Simulation summary

Sc2Fe3Co (P4332); r2SCAN; volume: 14.5 Å³ per atom